First-principles data

Formula & Space group & Method & Result \\
\hline
Li3ErSc2Se6 & C2/m & DFT (r2SCAN) & average electron effective mass 0.58 m_0 \\
orthorhombic KNa$_{2}$P & #59 & hybrid DFT (HSE06) & theoretical minimum direct band gap 0.93 eV; theoretical E$_{g}$^SOC 0.93 eV \\